Computed values

rev-vdW-DF2 predicts that bond cleavage in adsorbed MoOBr yielding MoO* + Br* on the Mo/Si termination of tetragonal MoSi2(110) has a Mo-Br distance in the transition state (breaking bond) of 4.18 Å, a magnitude of the transition state's imaginary frequency (rigid slab) of 49 cm-1, a net Bader charge on the adsorbate in the transition state of -0.97 e and a zero-point correction to the forward barrier of -0.01 eV.